Computed values

At the HSE06-D3(BJ)//r²SCAN+rVV10 level, the etch step (*O)SiF3 + HF(g) + H2O(g) → *OH + H2O(g) + SiF4(g) (HF breaking the last Si-O back bond, with H2O as the proton's relay; once the site has reacted with 1 HF) on amorphous SiO2 with an OH coverage of 4.1 nm⁻² (initial Si site coordination: 3 F at 1.56/1.57/1.57 Å + 1 O at 1.59 Å, A_cell = 1.45 nm²) (remark: r2SCAN+rVV10 missed its lab check on barriers; a barrierless path may exist; one patch of a glass that a learned potential made; one site of one small amorphous model; the surface is metastable, as it has a lower form) shows an activation barrier (from the adsorbed state) of 0.52 eV, a transition-state energy (relative to the separated reactants) of -0.79 eV, a reverse barrier (from an intermediate) of 0.22 eV and an overall barrier (largest rise from any state to a later one, desorption included) of 1.23 eV. According to HSE06-D3(BJ)//r²SCAN+rVV10, the etch step (*Si)2(*SiF)Si• + C2F6(g) → (*Si)2(*SiF)SiF + CF3(CF2)(g) (the dangling bond taking F from C2F6) on Si(100)-(2×1) passivated with one F per dimer atom (two per dimer) (1.18 nm^2 surface supercell) (remark: this method missed its lab check on barriers; semilocal DFT tends to lower or remove radicals' barriers) has an activation barrier (from the adsorbed state) of 1.30 eV, a transition-state energy (relative to the separated reactants) of 1.09 eV, a reverse barrier (from the adsorbed products) of 1.54 eV and an overall barrier (largest rise from any state to a later one, desorption included) of 1.30 eV.